DFT results

## ordered LaIr₂Ge₀.₅Si₁.₅ [P4̄m2]
PET-OMat-S (machine-learned potential) results
elastic constant C44: 74.16 GPa
Poisson's ratio (Hill average): 0.327
longitudinal speed of sound in a polycrystal: 4.666 km/s
transverse speed of sound in a polycrystal: 2.367 km/s
elastic Debye temperature: 301.0 K

## V4Al23 [P63/mmc]
DFT (r2SCAN) results
lowest optical phonon at the zone centre (negative if imaginary): 74.21 cm⁻¹

## NiCo₃ [R3̄m], biaxial ε∥ = -1.5%, (0001) plane
MEAM (force field) results
energy relative to the unstrained cell: 6.135 meV/atom
mean in-plane stress, positive in tension: -6.116 GPa

## AuS (gold monosulfide) [C2/m]
TPSS results
remark: doubtful: it includes the strain energy of another functional's geometry
energy relative to the P21/c structure: -33.43 meV/atom